Computed values

According to r2SCAN+rVV10//rev-vdW-DF2, HCHO* dissociation to CH2* + O* at the (10-15) surface of ruthenium (remark: the same calculation in rev-vdW-DF2 missed its lab check) has an E_TS − E_IS, with the adsorbed reactant as initial state of 0.78 eV and an E_TS − E(gas-phase reactant) of -1.28 eV.
According to RPBE//rev-vdW-DF2, SiH2Cl2* dissociation to SiHCl2* + H* at the (111) surface of molybdenum (remark: it probably has a faster way to split) has an E_TS − E_IS, with the adsorbed reactant as initial state of 0.07 eV and an E_TS − E(gas-phase reactant) of -1.07 eV.
According to optB88-vdW//rev-vdW-DF2, NH2NH* → NH2* + NH* on Rh(211) (remark: the same calculation in rev-vdW-DF2 missed its lab check) has an E_TS − E_IS, with the adsorbed reactant as initial state of 0.58 eV.